Calculated properties

Calculations on GeS2 [I41/amd, tetragonal] with HSE06 (remark: without LO-TO splitting) yield a highest optical phonon frequency at Γ of 454 cm-1.

Calculations on LiCuGa2Se4 [I-42m, tetragonal] with r2SCAN (remark: without LO-TO splitting) yield a highest optical phonon frequency at Γ of 380 cm-1.

Calculations on TiIr2Ga [I4/mmm, tetragonal] with PBEsol (remark: without LO-TO splitting) yield a highest optical phonon frequency at Γ of 265 cm-1.

With PBEsol, we obtain for SrPb5Te6 [C2/m, monoclinic] ((010) plane strained biaxially by +1.5%) (remark: without LO-TO splitting) a highest optical phonon frequency at Γ of 123 cm-1.

With GAM, we obtain for VPt3 [Pm-3m, cubic] (+3% [001] uniaxial strain) (remark: without LO-TO splitting) a highest optical phonon frequency at Γ of 206 cm-1.

With PET-OMAD-S (machine-learned potential), we obtain for Nb2PtAl3 [Cmmm, orthorhombic] (under biaxial strain of +2% in the (001) plane, other dimensions fixed) (remark: without LO-TO splitting) a highest optical phonon frequency at Γ of 334 cm-1.

With r2SCAN, we obtain for CsAg2ScP2O8 [P-3m1, trigonal] (in the unit cell of CsK2ScP2O8) (remark: without LO-TO splitting) a highest optical phonon frequency at Γ of 1096 cm-1.

Calculations on Sr2Mg2HfScAu4 [C222, orthorhombic] (in the unit cell of Sr2Mg2HfScPt4) with r2SCAN (remark: without LO-TO splitting) yield a highest optical phonon frequency at Γ of 306 cm-1.

Calculations on RbSc2Br7 [Cmmm, orthorhombic] with r²SCAN+D3(BJ)-ATM (remark: without LO-TO splitting) yield a highest optical phonon frequency at Γ of 211 cm-1.

Calculations on HfRu2Sb [P4/mmm, tetragonal] with PBEsol (remark: without LO-TO splitting) yield a highest optical phonon frequency at Γ of 209 cm-1.

Calculations on Nb4AuC2S [P-6m2, hexagonal] with MACE-MPA-0 (machine-learned potential) (remark: without LO-TO splitting) yield a highest optical phonon frequency at Γ of 479 cm-1.

Calculations on KZn2BO3Cl2 [R32, rhombohedral] with N12 (remark: without LO-TO splitting) yield a highest optical phonon frequency at Γ of 1293 cm-1.

With LDA, we obtain for Ba2SeH2 [I4/mmm, tetragonal] (remark: without LO-TO splitting) a highest optical phonon frequency at Γ of 886 cm-1.

With HSE06, we obtain for CaCuAl6 [P4/mmm, tetragonal] (remark: without LO-TO splitting) a highest optical phonon frequency at Γ of 418 cm-1.

Calculations on GaAl3As2PSb [Pm, monoclinic] ((001) plane strained biaxially by -1%) with GFN1-xTB (tight binding) (remark: without LO-TO splitting) yield a highest optical phonon frequency at Γ of 415 cm-1.

Calculations on Sc2InN3 [Immm] (at 5 GPa) with PBEsol (remark: without LO-TO splitting) yield a highest optical phonon frequency at Γ of 565 cm-1.